CsCl-type RuAl
functional: PBEsol+DMFT
maximum long-time d-shell magnetic moment in the paramagnetic phase: 0.111 Bohr magnetons
largest instantaneous d-shell magnetic moment: 1.411 Bohr magnetons

SrMnP (space group P4/nmm), neutral O interstitial, 24-atom cell
functional: PBEsol+DMFT
maximum long-time d-shell magnetic moment in the paramagnetic phase: 1.869 Bohr magnetons
largest instantaneous d-shell magnetic moment: 2.554 Bohr magnetons

Sc$_{3}$NiGa$_{2}$Al$_{3}$ (space group P31m), Hg$_\text{Ga}$, 1 in 6
functional: PBEsol+DMFT
maximum long-time d-shell magnetic moment in the paramagnetic phase: 0.000 Bohr magnetons
largest instantaneous d-shell magnetic moment: 0.989 Bohr magnetons

LaPdCuGa (space group R3m), (11$\bar{2}$0) slab, 4.3 Å film
functional: PBEsol+DMFT
maximum long-time d-shell magnetic moment in the paramagnetic phase: 0.015 Bohr magnetons
largest instantaneous d-shell magnetic moment: 0.694 Bohr magnetons
quasi-particle mass in units of the bare band mass: 1.004

Mn$_{2}$CoAl (space group F$\bar{4}$3m)
functional: PBEsol+DMFT
maximum long-time d-shell magnetic moment in the paramagnetic phase: 3.166 Bohr magnetons
largest instantaneous d-shell magnetic moment: 3.421 Bohr magnetons

LaCoPdP2 (space group P4/nmm)
functional: PBEsol+DMFT
maximum long-time d-shell magnetic moment in the paramagnetic phase: 0.093 Bohr magnetons
largest instantaneous d-shell magnetic moment: 1.375 Bohr magnetons
quasi-particle mass in units of the bare band mass: 1.135

MoCo$_{5}$Pt$_{6}$ (space group Immm), (001) slab, 5.7 Å film
functional: PBEsol+DMFT
maximum long-time d-shell magnetic moment in the paramagnetic phase: 1.707 Bohr magnetons
largest instantaneous d-shell magnetic moment: 1.919 Bohr magnetons

MoMn$_{2}$Al (space group Fm$\bar{3}$m), (110) slab, 8.2 Å film
functional: PBEsol+DMFT
maximum long-time d-shell magnetic moment in the paramagnetic phase: 3.321 Bohr magnetons
largest instantaneous d-shell magnetic moment: 3.530 Bohr magnetons

CoPdSb$_{2}$ (space group P$\bar{3}$m1)
functional: PBEsol+DMFT
maximum long-time d-shell magnetic moment in the paramagnetic phase: 0.191 Bohr magnetons
largest instantaneous d-shell magnetic moment: 1.358 Bohr magnetons
quasi-particle mass in units of the bare band mass: 1.273

CrSnO$_{2}$ (space group P6$_{3}$/mmc), Pb$_\text{Sn}$, 1 in 8
functional: PBEsol+DMFT
maximum long-time d-shell magnetic moment in the paramagnetic phase: 2.940 Bohr magnetons
largest instantaneous d-shell magnetic moment: 3.077 Bohr magnetons

D019 Mn$_{3}$Ga (space group P6$_{3}$/mmc)
functional: PBEsol+DMFT
remark: not the ground state
maximum long-time d-shell magnetic moment in the paramagnetic phase: 3.275 Bohr magnetons
largest instantaneous d-shell magnetic moment: 3.501 Bohr magnetons

BaRuO$_{4}$F (space group C2/m), N$_\text{O}$ (site 3 of 3), 1 in 16
functional: PBEsol+DMFT
maximum long-time d-shell magnetic moment in the paramagnetic phase: 0.676 Bohr magnetons
largest instantaneous d-shell magnetic moment: 1.738 Bohr magnetons